DFT results

When an O atom (bonded to 2 In and 1 Ga; 2.96 Å from the defect) at an O vacancy holding two H (charge 0; as two H on metals; the missing O was bonded to 2 In and 1 Zn; nearest metals In at 2.0 Å, In at 2.1 Å, Zn at 2.2 Å, Ga at 2.9 Å and Zn at 3.3 Å) in InGaZnO4 quenched into the amorphous state at 3 K ps⁻¹ is calculated with r2SCAN (remark: not checked against measurements; a learned potential made the glass; with the core hole its sign may differ), the initial-state O 1s core-level shift (CLS) from the mean O binding energy in the defect-free film is 0.14 eV and the O 1s BE shift (initial state only, same atom, defective minus pristine) is 0.34 eV.